When Pb2CoPuO6 (C2/m) is calculated with r²SCAN+U, the valence-band effective DOS at 300 K is 1e+20 per cm³, the energy separation to the next valence band of the same spin is 0.38 eV and the magnitude of the VBM offset between spin channels is 0.19 eV.

We ran r²SCAN+U on CaZnV2O6 (P-1) and found that its valence-band effective DOS at 300 K is 2.4e+20 per cm³, its energy separation to the next valence band of the same spin is 0.01 eV and its magnitude of the VBM offset between spin channels is 2.28 eV.

When Ce2CuScS5 (Cmc2_1) is calculated with r²SCAN, the valence-band effective DOS at 300 K is 4e+20 per cm³, the energy separation to the next valence band of the same spin is 0.00 eV and the magnitude of the VBM offset between spin channels is 0.12 eV.

When C12H20Ca2CuN6O22 (P-1) is calculated with r²SCAN+rVV10, the valence-band effective DOS at 300 K is 8.7e+20 per cm³, the energy separation to the next valence band of the same spin is 0.52 eV and the magnitude of the VBM offset between spin channels is 0.05 eV.

We ran r²SCAN+U on Tl2W3MoO12 (C2/m) and found that its valence-band effective DOS at 300 K is 2.6e+19 per cm³, its energy separation to the next valence band of the same spin is 0.16 eV and its magnitude of the VBM offset between spin channels is 1.98 eV.

When Ba2GaNpO6 (Fm-3m) is calculated with r²SCAN, the valence-band effective DOS at 300 K is 6.7e+19 per cm³, the energy separation to the next valence band of the same spin is 0.81 eV and the magnitude of the VBM offset between spin channels is 1.90 eV.

We ran r²SCAN+U on Ag6NiF8 (R-3) and found that its valence-band effective DOS at 300 K is 7.2e+20 per cm³, its energy separation to the next valence band of the same spin is 0.00 eV and its magnitude of the VBM offset between spin channels is 0.07 eV.

When Li4Mn3Sb(PO4)4 (P1) is calculated with r²SCAN+U, the valence-band effective DOS at 300 K is 2e+20 per cm³, the energy separation to the next valence band of the same spin is 0.84 eV and the magnitude of the VBM offset between spin channels is 0.88 eV.

When MnIn2PuO8 (Cmmm) is calculated with r²SCAN, the valence-band effective DOS at 300 K is 4.7e+19 per cm³, the energy separation to the next valence band of the same spin is 0.06 eV and the magnitude of the VBM offset between spin channels is 0.50 eV.

We ran r²SCAN+U on K2UBr5 (Pnma) and found that its valence-band effective DOS at 300 K is 1.6e+21 per cm³, its energy separation to the next valence band of the same spin is 0.00 eV and its magnitude of the VBM offset between spin channels is 2.09 eV.

We ran r²SCAN on NaAg(CO3)2 (R-3) and found that its valence-band effective DOS at 300 K is 7.4e+20 per cm³, its energy separation to the next valence band of the same spin is 0.14 eV and its magnitude of the VBM offset between spin channels is 0.14 eV.

We ran r²SCAN on Sr3Gd4O9 (R3) and found that its valence-band effective DOS at 300 K is 2.9e+20 per cm³, its energy separation to the next valence band of the same spin is 0.05 eV and its magnitude of the VBM offset between spin channels is 0.05 eV.

When La3FeO6 (Cmc2_1) is calculated with r²SCAN+U, the valence-band effective DOS at 300 K is 3.2e+20 per cm³, the energy separation to the next valence band of the same spin is 0.00 eV and the magnitude of the VBM offset between spin channels is 0.44 eV.

When BaAgPuTe3 (Cmcm) is calculated with r²SCAN+rVV10, the valence-band effective DOS at 300 K is 6.3e+18 per cm³, the energy separation to the next valence band of the same spin is 0.28 eV and the magnitude of the VBM offset between spin channels is 0.62 eV.

When C18H14CuN8O8S2 (P-1) is calculated with r²SCAN+rVV10, the valence-band effective DOS at 300 K is 5.3e+20 per cm³, the energy separation to the next valence band of the same spin is 0.05 eV and the magnitude of the VBM offset between spin channels is 0.00 eV.

When AmTiSbO6 (P312) is calculated with r²SCAN, the valence-band effective DOS at 300 K is 2.8e+20 per cm³, the energy separation to the next valence band of the same spin is 0.00 eV and the magnitude of the VBM offset between spin channels is 2.16 eV.